Simulation summary

O interstitial defect in amorphous InGaZnO4 (at a site where it rests at charge 0 as a peroxide ion, with O bonded to Zn at 1.97 Å, Zn at 2.02 Å, In at 2.52 Å, and O bonded to Ga at 1.92 Å, In at 2.23 Å) was studied in DFT-r2SCAN (remark: a learned potential made the glass; not checked against measurements, and a related check on crystals missed; the RPA puts such levels lower in energy; one site in one model), where its transition level (0/2-) below Ec equals 0.68 eV.